Relaxed structures from a DFT study of Ni on Mg's site in MgZn3Se4 (P-43m)

They can include metastable forms and reference structures, such as a clean host or a free molecule. Learned potentials proposed many of the starting structures, and made any amorphous part.

A periodic cell (Mg5NiSe24Zn18, atomic moments summing to 1.8 μB), relaxed in r2SCAN:
48
Lattice="-5.7376 -5.7376 5.7376 -5.7376 5.7376 5.7376 -5.7376 0 -11.4751" pbc="T T T"
Se -7.221 1.49 -7.184
Zn -8.653 -2.908 -5.752
Mg -5.753 0.006 -5.71
Zn -8.611 2.927 -5.736
Se -10.108 -4.373 -4.376
Se -12.928 -1.468 -4.273
Se -7.24 -1.499 -4.281
Se -10.005 1.504 -4.275
Zn -11.479 -2.927 -2.909
Zn -8.615 -0.006 -2.88
Zn -11.472 2.93 -2.893
Zn -5.728 2.86 -2.863
Zn -2.837 -0.005 -2.83
Se -7.229 -4.276 -1.499
Se -10.011 -1.503 -1.501
Se -4.296 -1.454 -1.474
Se -15.74 -1.369 -1.469
Se -12.926 1.506 -1.495
Se -7.21 1.459 -1.47
Se -10.009 4.29 -1.456
Zn -8.605 -2.873 -0.002
Mg -11.461 0.005 -0.037
Mg -5.751 0 0.033
Zn -8.602 2.868 -0.004
Se -9.983 -4.277 1.493
Se -12.916 -1.451 1.469
Se -7.2 -1.506 1.501
Se -1.458 -1.352 1.451
Se -9.998 1.462 1.463
Se -4.284 1.5 1.488
Se -7.203 4.294 1.452
Zn -14.376 -0.007 2.827
Zn -5.731 -2.931 2.906
Zn -8.596 -0.005 2.874
Zn -2.896 0.029 2.895
Zn -11.482 2.859 2.856
Zn -5.74 2.925 2.879
Se -9.974 -1.495 4.276
Se -4.284 -1.467 4.267
Se -7.204 1.504 4.269
Se -7.109 -4.373 4.377
Zn -8.562 -2.907 5.745
Mg -11.458 0.01 5.708
Mg -5.736 0.024 5.735
Zn -8.593 2.931 5.729
Ni -5.726 5.609 5.724
Se -9.985 1.495 7.177
Zn -8.572 0.034 8.571

A periodic cell (Mg5NiSe24Zn18, charge +2, atomic moments summing to 1.7 μB), relaxed in r2SCAN:
48
Lattice="-5.7376 -5.7376 5.7376 -5.7376 5.7376 5.7376 -5.7376 0 -11.4751" pbc="T T T"
Se -7.251 1.498 -7.174
Zn -8.595 -2.895 -5.801
Mg -5.771 0.003 -5.701
Zn -8.607 2.917 -5.677
Se -10.106 -4.38 -4.372
Se -12.955 -1.483 -4.252
Se -7.259 -1.516 -4.277
Se -10.008 1.485 -4.284
Zn -11.521 -2.904 -2.862
Zn -2.9 -0.051 -2.877
Zn -8.605 -0.009 -2.868
Zn -11.396 2.92 -2.894
Zn -5.73 2.853 -2.853
Se -7.222 -4.28 -1.498
Se -10.004 -1.521 -1.513
Se -4.308 -1.454 -1.464
Se -12.91 1.504 -1.533
Se -7.218 1.462 -1.47
Se -10.011 4.305 -1.456
Se -15.834 -1.328 -1.37
Zn -8.606 -2.887 -0.004
Mg -11.439 0.006 -0.046
Mg -5.772 0.004 0.044
Zn -8.605 2.862 -0.006
Se -1.382 -1.328 1.373
Se -7.201 4.305 1.45
Se -9.991 -4.278 1.492
Se -12.902 -1.452 1.461
Se -7.21 -1.524 1.51
Se -9.99 1.465 1.466
Se -4.3 1.506 1.522
Zn -11.48 2.851 2.848
Zn -5.687 -2.901 2.853
Zn -14.312 -0.051 2.867
Zn -8.607 -0.009 2.862
Zn -2.882 0.052 2.883
Zn -5.806 2.922 2.877
Se -4.257 -1.48 4.247
Se -9.956 -1.511 4.274
Se -7.196 1.485 4.274
Se -7.108 -4.381 4.366
Ni -5.739 -5.723 5.737
Mg -11.44 0.006 5.698
Mg -5.737 -0.006 5.737
Zn -8.591 2.916 5.663
Zn -8.61 -2.898 5.784
Se -9.954 1.498 7.172
Zn -8.586 0.04 8.585

A periodic cell (Mg5NiSe24Zn18, charge +4), relaxed in r2SCAN:
48
Lattice="-5.7376 -5.7376 5.7376 -5.7376 5.7376 5.7376 -5.7376 0 -11.4751" pbc="T T T"
Se -7.256 1.496 -7.17
Zn -8.595 -2.858 -5.81
Mg -5.781 0 -5.687
Zn -8.622 2.891 -5.651
Se -10.14 -4.421 -4.396
Se -7.272 -1.523 -4.264
Se -10.013 1.47 -4.269
Se -12.974 -1.474 -4.231
Zn -2.922 -0.082 -2.897
Zn -11.395 2.899 -2.887
Zn -5.742 2.851 -2.857
Zn -11.553 -2.879 -2.841
Zn -8.596 -0.02 -2.841
Se -7.229 -4.284 -1.515
Se -9.992 -1.546 -1.512
Se -4.311 -1.449 -1.45
Se -12.927 1.512 -1.518
Se -7.223 1.474 -1.473
Se -10.034 4.3 -1.455
Se -15.888 -1.29 -1.311
Mg -11.436 0.003 -0.059
Zn -8.609 -2.924 -0.002
Zn -8.613 2.86 -0.01
Mg -5.79 0.004 0.056
Se -1.354 -1.301 1.324
Se -12.915 -1.449 1.445
Se -9.994 -4.282 1.505
Se -7.227 -1.547 1.511
Se -9.994 1.474 1.466
Se -4.309 1.514 1.524
Se -7.198 4.303 1.452
Zn -5.685 -2.89 2.847
Zn -8.629 -0.024 2.837
Zn -11.479 2.851 2.85
Zn -14.302 -0.091 2.897
Zn -2.894 0.082 2.887
Zn -5.838 2.906 2.882
Se -4.255 -1.48 4.227
Se -9.957 -1.521 4.258
Se -7.215 1.471 4.266
Se -7.098 -4.415 4.406
Zn -8.603 2.891 5.649
Ni -5.753 -5.701 5.744
Mg -11.445 -0.001 5.685
Mg -5.744 -0.016 5.735
Zn -8.643 -2.854 5.814
Se -9.974 1.495 7.173
Zn -8.592 0.081 8.584

A periodic cell (Mg5NiSe24Zn18, charge +4, atomic moments summing to 3.1 μB), relaxed in r2SCAN:
48
Lattice="-5.7376 -5.7376 5.7376 -5.7376 5.7376 5.7376 -5.7376 0 -11.4751" pbc="T T T"
Se -7.263 1.512 -7.18
Zn -8.61 -2.912 -5.813
Mg -5.788 0 -5.692
Zn -8.616 2.93 -5.687
Se -10.108 -4.405 -4.377
Se -12.947 -1.482 -4.258
Se -7.284 -1.54 -4.265
Se -10.001 1.504 -4.279
Zn -11.522 -2.926 -2.887
Zn -14.306 0.039 -2.905
Zn -8.627 -0.002 -2.886
Zn -11.396 2.936 -2.904
Zn -2.877 -0.049 -2.85
Zn -5.739 2.854 -2.841
Se -7.235 -4.284 -1.506
Se -9.999 -1.551 -1.524
Se -4.327 -1.453 -1.47
Se -12.906 1.526 -1.544
Se -7.227 1.457 -1.473
Se -15.82 -1.295 -1.381
Se -10.003 4.313 -1.448
Mg -11.431 0.004 -0.066
Zn -8.607 -2.9 0.001
Zn -8.601 2.865 -0.008
Mg -5.786 -0.002 0.06
Se -1.393 -1.298 1.379
Se -7.215 4.311 1.443
Se -9.987 -4.285 1.512
Se -7.223 -1.551 1.528
Se -12.889 -1.448 1.47
Se -9.986 1.461 1.471
Se -4.302 1.523 1.53
Zn -14.334 -0.046 2.84
Zn -11.473 2.851 2.833
Zn -5.682 -2.915 2.876
Zn -8.585 0 2.882
Zn -2.903 0.036 2.893
Zn -5.792 2.94 2.886
Se -9.932 -1.536 4.274
Se -4.268 -1.478 4.258
Se -7.199 1.506 4.263
Se -7.106 -4.41 4.371
Mg -11.418 0.005 5.691
Mg -5.738 0.019 5.737
Zn -8.578 2.933 5.662
Ni -5.737 5.732 5.736
Zn -8.587 -2.923 5.793
Se -9.943 1.523 7.173

A periodic cell (Mg5NiSe24Zn18, charge -2), relaxed in r2SCAN:
48
Lattice="-5.7376 -5.7376 5.7376 -5.7376 5.7376 5.7376 -5.7376 0 -11.4751" pbc="T T T"
Zn -8.529 -0.079 -8.681
Se -7.211 1.476 -7.234
Mg -5.741 0.022 -5.761
Zn -8.659 2.935 -5.831
Zn -8.677 -2.926 -5.707
Se -10.123 -4.381 -4.408
Se -7.205 -1.46 -4.28
Se -9.995 1.49 -4.287
Zn -11.431 -2.939 -2.956
Zn -5.73 -2.833 -2.858
Zn -8.604 0.018 -2.887
Zn -11.541 2.925 -2.948
Zn -14.397 -0.06 -2.813
Zn -2.793 0.058 -2.804
Se -7.206 -4.256 -1.48
Se -10.009 -1.459 -1.49
Se -4.247 -1.456 -1.46
Se -12.952 1.488 -1.487
Se -7.19 1.491 -1.475
Se -10.009 4.286 -1.494
Zn -8.597 -2.838 -0.01
Mg -11.491 0.019 -0.025
Mg -5.709 0.019 0.01
Zn -8.597 2.92 -0.011
Se -9.989 -4.257 1.463
Se -12.952 -1.453 1.451
Se -7.191 -1.459 1.47
Se -10.005 1.491 1.455
Se -4.235 1.473 1.471
Se -7.186 4.281 1.48
Zn -11.46 -2.83 2.84
Zn -14.408 0.066 2.787
Zn -5.771 -2.928 2.943
Zn -8.586 0.02 2.865
Zn -5.644 2.916 2.921
Se -9.987 -1.456 4.265
Se -4.258 -1.466 4.258
Se -7.194 1.491 4.267
Se -7.072 -4.385 4.385
Ni -5.722 -5.72 5.721
Zn -8.521 -2.934 5.687
Mg -11.46 0.021 5.746
Mg -5.73 -0.003 5.731
Zn -8.539 2.922 5.813
Se -7.063 4.399 7.06
Se -7.204 -1.469 7.202
Se -9.996 1.481 7.22
Se -10.127 -1.334 10.12

A periodic cell (Mg5NiSe24Zn18, charge -1, atomic moments summing to 1 μB), relaxed in r2SCAN:
48
Lattice="-5.7376 -5.7376 5.7376 -5.7376 5.7376 5.7376 -5.7376 0 -11.4751" pbc="T T T"
Se -7.132 -1.331 -10.071
Se -7.225 1.496 -7.204
Zn -8.638 2.945 -5.777
Zn -8.663 -2.936 -5.72
Mg -11.47 0.012 -5.741
Mg -5.766 0.009 -5.742
Se -10.072 -4.38 -4.332
Se -12.928 -1.476 -4.277
Se -7.227 -1.491 -4.277
Se -10.004 1.504 -4.281
Zn -11.447 -2.931 -2.926
Zn -5.736 -2.863 -2.866
Zn -14.342 -0.015 -2.864
Zn -8.616 0.003 -2.888
Zn -2.833 0.028 -2.854
Zn -11.504 2.941 -2.919
Se -7.198 -4.267 -1.467
Se -10.003 -1.482 -1.489
Se -4.275 -1.444 -1.477
Se -12.929 1.499 -1.495
Se -7.2 1.466 -1.475
Se -10.006 4.282 -1.459
Se -15.792 -1.343 -1.415
Zn -8.598 -2.861 0
Ni -17.197 -0.001 -0.012
Mg -11.473 0.012 -0.029
Mg -5.732 0.009 0.029
Zn -8.599 2.876 -0.004
Se -10.005 -4.269 1.462
Se -7.193 -1.488 1.496
Se -12.929 -1.449 1.471
Se -9.996 1.466 1.469
Se -4.273 1.498 1.491
Se -7.197 4.283 1.456
Zn -14.367 0.026 2.848
Zn -11.46 -2.857 2.861
Zn -5.739 -2.945 2.921
Zn -8.583 0.004 2.887
Zn -2.852 -0.018 2.852
Zn -5.698 2.945 2.913
Se -7.133 -4.38 4.333
Se -9.976 -1.484 4.28
Se -4.271 -1.476 4.272
Se -7.197 1.509 4.279
Zn -8.538 -2.935 5.718
Mg -11.439 0.014 5.742
Zn -8.555 2.964 5.768
Se -9.963 1.499 7.19

A periodic cell (Mg5NiSe24Zn18, charge +3, atomic moments summing to 1 μB), relaxed in r2SCAN:
48
Lattice="-5.7376 -5.7376 5.7376 -5.7376 5.7376 5.7376 -5.7376 0 -11.4751" pbc="T T T"
Zn -8.622 0.056 -8.589
Se -7.254 1.499 -7.173
Zn -8.594 -2.891 -5.808
Mg -5.776 0.009 -5.697
Zn -8.609 2.901 -5.669
Se -10.123 -4.398 -4.385
Se -7.267 -1.519 -4.277
Se -10.014 1.483 -4.28
Zn -11.536 -2.905 -2.864
Zn -2.912 -0.075 -2.897
Zn -8.599 -0.013 -2.856
Zn -11.396 2.905 -2.882
Zn -5.731 2.859 -2.855
Se -7.23 -4.274 -1.506
Se -10.007 -1.53 -1.521
Se -4.308 -1.45 -1.455
Se -12.919 1.507 -1.535
Se -7.219 1.47 -1.475
Se -10.021 4.302 -1.453
Se -15.845 -1.316 -1.362
Mg -11.441 0.011 -0.056
Zn -8.608 -2.885 -0.005
Zn -8.604 2.864 -0.005
Mg -5.776 0.01 0.052
Se -1.382 -1.313 1.364
Se -9.986 -4.274 1.498
Se -12.908 -1.45 1.451
Se -7.21 -1.532 1.518
Se -9.991 1.471 1.468
Se -4.302 1.504 1.527
Se -7.19 4.302 1.451
Zn -11.479 2.858 2.85
Zn -5.68 -2.903 2.857
Zn -14.302 -0.076 2.889
Zn -8.614 -0.013 2.851
Zn -5.814 2.901 2.876
Se -4.257 -1.48 4.243
Se -9.949 -1.514 4.275
Se -7.2 1.481 4.278
Se -7.101 -4.401 4.387
Ni -5.741 -5.732 5.737
Mg -11.439 0.012 5.693
Mg -5.74 -0.019 5.738
Zn -8.601 2.902 5.662
Zn -8.622 -2.897 5.799
Se -7.227 -1.481 7.228
Se -9.959 1.499 7.177
Zn -8.59 0.048 8.582

A periodic cell (Mg11NiSe48Zn36, atomic moments summing to 1.8 μB), relaxed in r2SCAN:
96
Lattice="5.7376 11.4751 5.7376 5.7376 5.7376 -11.4751 -5.7376 11.4751 -5.7376" pbc="T T T"
Se 1.358 18.601 -15.843
Zn -0.004 14.416 -14.362
Zn 2.829 17.232 -14.381
Zn 2.86 11.497 -14.35
Se 4.242 18.697 -12.969
Se 1.47 15.771 -12.938
Se 4.271 24.466 -12.939
Zn 2.903 8.572 -11.466
Mg 0.016 11.49 -11.498
Mg 5.736 11.495 -11.474
Zn 2.868 14.363 -11.475
Mg -0.004 17.233 -11.469
Zn 2.863 20.099 -11.48
Se 4.268 10.022 -10.012
Se 1.468 12.961 -10.008
Se -1.469 15.761 -10.005
Se 4.267 15.769 -10.008
Se 1.465 18.704 -10.004
Se 4.27 21.505 -10.012
Zn 2.86 5.779 -8.587
Zn -0.012 8.638 -8.604
Zn 5.728 8.58 -8.647
Zn -2.847 11.513 -8.615
Zn 2.869 11.483 -8.611
Zn 8.607 11.496 -8.603
Zn 0.008 14.369 -8.607
Zn 5.733 14.364 -8.608
Zn 2.867 17.234 -8.607
Zn 8.645 17.231 -8.561
Zn 5.739 20.104 -8.603
Zn 2.872 22.978 -8.61
Se 4.265 7.231 -7.19
Se 1.469 10.024 -7.205
Se 7.203 9.993 -7.243
Se -1.455 12.968 -7.207
Se 4.269 12.96 -7.207
Se 1.47 15.773 -7.201
Se 7.199 15.767 -7.205
Se 4.262 18.708 -7.203
Se 1.466 21.51 -7.214
Se 7.244 21.468 -7.203
Se 4.278 24.46 -7.223
Se 10.107 18.601 -7.095
Mg 5.755 11.486 -5.753
Zn 2.868 2.898 -5.747
Mg -0.019 5.745 -5.717
Zn 2.866 8.631 -5.728
Zn -2.869 8.669 -5.737
Mg 0.007 11.497 -5.74
Zn -2.915 14.313 -5.741
Zn 2.87 14.365 -5.741
Zn 8.626 14.414 -5.727
Mg -0.018 17.22 -5.72
Mg 5.732 17.239 -5.735
Zn 2.857 20.108 -5.737
Se 1.466 7.223 -4.266
Se -1.46 10.034 -4.263
Se 4.274 10.036 -4.267
Se 1.471 12.967 -4.271
Se 7.221 12.982 -4.28
Se -1.51 15.728 -4.27
Se 4.261 15.773 -4.27
Se 10.033 15.871 -4.292
Se 1.457 18.712 -4.258
Se 7.19 18.703 -4.254
Se 4.269 21.512 -4.282
Zn 2.862 5.742 -2.866
Zn 0.004 8.627 -2.864
Zn 5.731 8.625 -2.866
Zn 2.869 11.498 -2.868
Zn -0.006 14.361 -2.872
Zn 5.737 14.371 -2.878
Zn 2.866 17.239 -2.864
Zn 0.006 2.83 -2.826
Zn 0.011 20.142 -2.85
Se 1.461 4.282 -1.464
Se -1.471 7.228 -1.471
Se 4.264 7.221 -1.466
Se 1.47 10.033 -1.466
Se 4.271 12.971 -1.472
Se 1.462 15.767 -1.466
Se 7.198 15.773 -1.471
Se 4.26 18.713 -1.457
Se 1.459 21.585 -1.447
Zn 2.87 8.629 0.001
Mg 0 11.51 0.002
Mg 5.739 11.499 -0.003
Zn 2.87 14.367 0.004
Mg 0 17.25 0.001
Ni 0.009 22.847 -0.01
Se 1.469 7.23 1.469
Se 4.271 10.032 1.471
Se 1.496 12.962 1.497
Se 7.218 12.961 1.458
Se 4.27 15.727 1.512
Se 1.465 18.732 1.464

A periodic cell (Mg11NiSe48Zn36, charge -1, atomic moments summing to 1 μB), relaxed in r2SCAN:
96
Lattice="5.7376 11.4751 5.7376 5.7376 5.7376 -11.4751 -5.7376 11.4751 -5.7376" pbc="T T T"
Se 1.385 18.57 -15.799
Zn 2.838 17.244 -14.372
Zn 2.895 22.963 -14.315
Se 1.477 15.745 -12.943
Mg 5.741 11.459 -11.469
Zn 2.862 14.342 -11.482
Mg 0.003 17.211 -11.484
Zn 2.871 20.094 -11.483
Se 4.275 9.989 -10.006
Se 1.47 12.938 -10.005
Se -1.463 15.741 -10.009
Se 4.269 15.743 -10.004
Se 1.47 18.689 -10.009
Se 4.267 21.497 -10.01
Zn 5.707 25.895 -8.665
Zn 5.775 8.551 -8.649
Zn 2.876 11.452 -8.614
Zn -0.009 14.331 -8.598
Zn 5.745 14.348 -8.598
Zn 2.867 17.213 -8.609
Zn 5.742 20.1 -8.611
Zn 2.867 22.966 -8.607
Se 4.271 7.208 -7.202
Se 1.465 10.004 -7.2
Se 7.211 10.004 -7.217
Se -1.472 12.941 -7.198
Se 4.272 12.936 -7.206
Se 1.465 15.747 -7.203
Se 7.209 15.754 -7.212
Se 4.271 18.686 -7.213
Se 1.467 21.484 -7.209
Se 7.218 21.476 -7.205
Se 4.279 24.442 -7.225
Se 10.07 18.581 -7.123
Zn 8.653 20.026 -5.767
Mg 5.738 22.951 -5.753
Zn 2.874 8.597 -5.741
Mg -0.009 11.473 -5.733
Mg 5.763 11.481 -5.739
Zn -2.933 14.271 -5.696
Zn 2.87 14.339 -5.742
Zn 8.67 14.432 -5.707
Mg -0.01 17.205 -5.716
Mg 5.747 17.218 -5.738
Zn 2.863 20.075 -5.732
Se 1.469 7.2 -4.264
Se -1.471 10.009 -4.261
Se 4.274 10.015 -4.271
Se 1.465 12.951 -4.266
Se 7.231 12.972 -4.282
Se -1.494 15.729 -4.266
Se 4.267 15.745 -4.271
Se 10.09 15.881 -4.343
Se 1.457 18.693 -4.26
Se 7.205 18.684 -4.265
Se 4.267 21.482 -4.276
Zn 2.86 5.713 -2.86
Zn -0.01 8.606 -2.875
Zn 5.732 8.602 -2.866
Zn 2.866 11.478 -2.868
Zn 5.746 14.342 -2.874
Zn -0.011 14.357 -2.865
Zn 2.87 17.227 -2.871
Zn 8.634 17.195 -2.897
Zn 5.731 20.074 -2.874
Zn 0.036 20.156 -2.823
Zn 2.847 22.924 -2.844
Se 1.464 4.249 -1.459
Se -1.468 7.196 -1.467
Se 4.267 7.197 -1.464
Se 1.469 10.006 -1.469
Se -1.467 12.948 -1.466
Se 4.265 12.951 -1.469
Se 7.209 15.746 -1.473
Se 1.467 15.758 -1.471
Se -1.453 18.715 -1.458
Se 4.263 18.687 -1.46
Se 1.42 21.569 -1.411
Zn 2.875 8.611 0.007
Mg 0.003 11.481 0.004
Mg 5.737 11.48 0.009
Zn 8.6 14.335 -0.003
Zn 2.864 14.36 0.005
Mg 0.004 17.239 0.003
Mg 5.73 17.204 0.005
Zn 2.829 20.14 -0.034
Ni 0.028 22.948 -0.029
Se 1.475 7.202 1.475
Se 4.265 10.015 1.471
Se 7.207 12.942 1.474
Se 1.468 12.952 1.47
Se 4.27 15.733 1.487
Se 1.467 18.708 1.464
Zn 2.905 11.514 2.904
Zn 5.7 14.281 2.927
Zn 2.852 17.216 2.853

A periodic cell (Mg11NiSe48Zn36, charge +1, atomic moments summing to 2.5 μB), relaxed in r2SCAN:
96
Lattice="5.7376 11.4751 5.7376 5.7376 5.7376 -11.4751 -5.7376 11.4751 -5.7376" pbc="T T T"
Ni 0.005 17.198 -17.205
Zn 0.035 14.368 -14.353
Zn 2.856 17.203 -14.354
Zn 2.879 11.467 -14.332
Se 1.469 15.761 -12.941
Mg 0.001 11.481 -11.474
Zn 2.871 14.356 -11.469
Mg -0.003 17.215 -11.459
Zn 2.859 20.075 -11.479
Zn 2.889 8.602 -11.432
Se 4.28 10.024 -10.007
Se 1.463 12.957 -10.005
Se -1.478 15.748 -9.996
Se 4.263 15.766 -10.005
Se 1.462 18.689 -10.005
Se 4.268 21.473 -10.011
Se 7.208 24.416 -10.002
Zn 2.882 5.785 -8.612
Zn -0.016 8.624 -8.592
Zn 5.71 8.603 -8.62
Zn -2.877 11.524 -8.591
Zn 2.867 11.493 -8.606
Zn 8.591 11.473 -8.62
Zn 0.003 14.36 -8.6
Zn 5.729 14.361 -8.613
Zn 2.857 17.223 -8.604
Zn 8.627 17.204 -8.584
Zn 5.732 20.079 -8.6
Zn 2.871 22.953 -8.621
Se 4.277 7.213 -7.2
Se 1.478 10.01 -7.215
Se 7.202 9.984 -7.235
Se -1.464 12.95 -7.196
Se 4.274 12.956 -7.21
Se 1.464 15.758 -7.192
Se 7.206 15.763 -7.205
Se 4.255 18.696 -7.196
Se 1.471 21.496 -7.216
Se 7.229 21.455 -7.19
Se 4.28 24.443 -7.234
Zn 2.88 2.887 -5.751
Mg 5.752 11.483 -5.753
Zn -2.882 14.342 -5.764
Zn 8.623 14.37 -5.774
Mg -0.001 5.743 -5.735
Zn -2.881 8.631 -5.7
Zn 2.873 8.623 -5.733
Mg 0.015 11.477 -5.739
Zn 2.867 14.347 -5.741
Mg -0.016 17.221 -5.722
Mg 5.723 17.224 -5.734
Zn 2.847 20.09 -5.734
Se -4.372 12.856 -4.372
Se 10.094 15.845 -4.352
Se 1.469 7.219 -4.273
Se -1.469 10.024 -4.267
Se 4.282 10.021 -4.273
Se 1.469 12.951 -4.274
Se 7.238 12.975 -4.291
Se -1.497 15.723 -4.271
Se 4.258 15.759 -4.265
Se 7.195 18.695 -4.261
Se 1.445 18.713 -4.236
Se 4.235 21.501 -4.248
Zn 2.869 5.755 -2.868
Zn 0.005 8.619 -2.866
Zn 5.732 8.609 -2.869
Zn 2.87 11.484 -2.879
Zn -0.005 14.337 -2.878
Zn 5.739 14.351 -2.888
Zn 2.853 17.216 -2.864
Zn -0.04 20.107 -2.852
Zn 0.042 2.865 -2.847
Se 1.468 4.286 -1.457
Se -1.474 7.225 -1.474
Se 4.265 7.219 -1.461
Se 1.469 10.028 -1.473
Se -1.489 12.942 -1.488
Se 4.277 12.957 -1.481
Se 1.463 15.735 -1.469
Se 7.226 15.762 -1.501
Se -1.471 18.678 -1.47
Se 4.239 18.705 -1.454
Se 1.382 21.584 -1.379
Mg 0.001 5.772 0.002
Zn 2.861 8.624 -0.007
Mg 0.004 11.492 0.005
Mg 5.739 11.486 -0.014
Zn 2.873 14.342 -0.004
Mg 0.001 17.204 0.002
Se 1.473 7.231 1.473
Se 4.269 10.026 1.469
Se 1.496 12.947 1.497
Se 7.212 12.957 1.459
Se 4.284 15.717 1.493
Se 4.383 12.857 4.384

A periodic cell (Mg5NiSe24Zn18, charge +1, net moment 3 μB), relaxed in HSE06:
48
Lattice="-5.7376 -5.7376 5.7376 -5.7376 5.7376 5.7376 -5.7376 0 -11.4751" pbc="T T T"
Zn -8.593 0.051 -8.613
Se -7.223 1.493 -7.177
Zn -8.612 -2.877 -5.783
Mg -5.751 0.005 -5.709
Zn -8.625 2.899 -5.698
Se -10.103 -4.359 -4.369
Se -12.959 -1.452 -4.251
Se -7.232 -1.498 -4.285
Se -10.006 1.458 -4.275
Zn -11.512 -2.882 -2.876
Zn -8.6 -0.015 -2.864
Zn -2.862 -0.038 -2.862
Zn -11.424 2.896 -2.891
Zn -5.732 2.856 -2.86
Se -7.221 -4.284 -1.502
Se -10.01 -1.506 -1.49
Se -4.292 -1.456 -1.461
Se -12.922 1.499 -1.504
Se -7.206 1.459 -1.462
Se -10.02 4.293 -1.456
Se -15.838 -1.348 -1.373
Zn -8.605 -2.893 -0.005
Mg -11.459 0.002 -0.035
Mg -5.752 0.001 0.03
Zn -8.604 2.869 -0.004
Se -1.382 -1.358 1.376
Se -9.989 -4.285 1.493
Se -12.918 -1.458 1.454
Se -7.199 -1.509 1.485
Se -10.002 1.459 1.456
Se -4.288 1.498 1.494
Se -7.188 4.291 1.451
Zn -5.696 -2.882 2.869
Zn -14.345 -0.039 2.852
Zn -8.609 -0.016 2.857
Zn -11.476 2.856 2.852
Zn -5.777 2.901 2.885
Se -4.25 -1.453 4.245
Se -9.979 -1.496 4.279
Se -7.2 1.459 4.265
Se -7.107 -4.36 4.364
Ni -5.741 -5.726 5.741
Mg -11.459 0.005 5.703
Mg -5.737 -0.005 5.734
Zn -8.587 2.894 5.683
Zn -8.596 -2.878 5.774
Se -9.985 1.493 7.174
Zn -8.618 0.046 8.608

A periodic cell (Mg5NiSe24Zn18, net moment 2 μB), relaxed in HSE06:
48
Lattice="-5.7376 -5.7376 5.7376 -5.7376 5.7376 5.7376 -5.7376 0 -11.4751" pbc="T T T"
Zn -8.631 0.03 -8.579
Se -7.21 1.482 -7.186
Zn -8.648 -2.912 -5.75
Mg -5.75 0.002 -5.718
Zn -8.609 2.912 -5.74
Se -10.104 -4.364 -4.366
Se -12.924 -1.464 -4.285
Se -7.237 -1.488 -4.289
Se -10.013 1.5 -4.278
Zn -11.478 -2.916 -2.907
Zn -8.616 -0.001 -2.88
Zn -11.477 2.922 -2.889
Zn -2.839 0.004 -2.837
Se -7.214 -4.279 -1.49
Se -10.015 -1.493 -1.492
Se -4.288 -1.452 -1.471
Se -15.736 -1.383 -1.471
Se -12.926 1.49 -1.491
Se -7.206 1.461 -1.465
Se -10.011 4.293 -1.462
Zn -8.606 -2.876 -0.003
Mg -11.465 0.002 -0.031
Mg -5.748 -0.003 0.026
Zn -8.604 2.876 -0.004
Se -9.997 -4.28 1.484
Se -12.924 -1.451 1.465
Se -7.198 -1.497 1.49
Se -1.463 -1.367 1.454
Se -10.002 1.461 1.46
Se -4.285 1.485 1.48
Se -7.198 4.293 1.457
Zn -14.372 0.005 2.831
Zn -11.465 -2.869 2.876
Zn -5.734 -2.918 2.905
Zn -8.595 -0.001 2.875
Zn -11.483 2.867 2.855
Zn -5.733 2.916 2.876
Se -9.977 -1.486 4.285
Se -4.283 -1.464 4.277
Se -7.198 1.5 4.272
Se -7.114 -4.364 4.366
Zn -8.566 -2.909 5.745
Mg -11.46 0.006 5.716
Mg -5.736 0.024 5.734
Zn -8.595 2.919 5.734
Ni -5.728 5.621 5.726
Se -9.996 1.487 7.182
Zn -8.574 0.03 8.568

A periodic cell (Mg5NiSe24Zn18, charge -1, net moment 1 μB), relaxed in HSE06:
48
Lattice="-5.7376 -5.7376 5.7376 -5.7376 5.7376 5.7376 -5.7376 0 -11.4751" pbc="T T T"
Zn -8.591 -0.022 -8.616
Se -10.014 -1.476 -7.194
Se -7.217 1.485 -7.199
Zn -8.637 2.935 -5.779
Zn -8.65 -2.93 -5.719
Mg -11.469 0.017 -5.742
Mg -5.757 0.006 -5.749
Se -10.053 -4.359 -4.319
Se -12.918 -1.477 -4.286
Se -7.216 -1.474 -4.285
Se -10.008 1.5 -4.278
Zn -11.446 -2.927 -2.916
Zn -5.735 -2.856 -2.866
Zn -14.341 -0.023 -2.868
Zn -8.613 0.008 -2.885
Zn -2.843 0.031 -2.856
Zn -11.511 2.936 -2.915
Se -7.186 -4.269 -1.456
Se -10.013 -1.468 -1.481
Se -4.27 -1.45 -1.467
Se -12.928 1.483 -1.49
Se -7.198 1.468 -1.467
Se -10.006 4.283 -1.465
Se -15.78 -1.361 -1.425
Zn -8.6 -2.855 -0.003
Ni -17.198 0.004 -0.011
Mg -11.476 0.011 -0.02
Mg -5.728 0.009 0.019
Zn -8.6 2.883 -0.002
Se -1.412 -1.352 1.413
Se -10.014 -4.267 1.453
Se -12.932 -1.451 1.465
Se -7.189 -1.472 1.481
Se -10.002 1.467 1.465
Se -4.27 1.48 1.481
Se -7.193 4.285 1.463
Zn -11.464 -2.855 2.863
Zn -5.751 -2.93 2.916
Zn -14.358 0.03 2.851
Zn -8.585 0.008 2.883
Zn -5.687 2.935 2.904
Se -7.15 -4.361 4.319
Se -9.985 -1.473 4.281
Se -7.189 1.503 4.271
Zn -8.549 -2.928 5.715
Mg -11.442 0.008 5.747
Zn -8.558 2.942 5.772
Se -9.981 1.489 7.198
